Computed values

## PtCa₃N in Pnma, (0 0 1) surface plane
r2SCAN results
surface energy: 0.84 J m⁻²

## β-SrSi2 in I41/amd, (112) surface
r2SCAN results
surface energy: 0.62 J m⁻²

## Y₅Si₆ in Cmmm, (1 0 1) surface plane
r2SCAN results
surface energy: 1.13 J m⁻²

## Zn₉Au₂Na in I4₁/amd, (3 1 0) surface plane
r2SCAN results
surface energy: 0.82 J m⁻²

## Ba6Pt2Zn in P-31m, (0001) surface
r2SCAN results
surface energy: 0.34 J m⁻²

## SnPt₂Y in P6₃/mmc, (101̄2) surface plane
r2SCAN results
surface energy: 1.29 J m⁻²

## Ga₂TeSe₂ in I4₁md, (1 0 0) surface plane
r²SCAN+rVV10 results
surface energy: 0.61 J m⁻²

## NaSrFeF6 in P212121, (012) surface
r²SCAN+U results
surface energy: 0.52 J m⁻²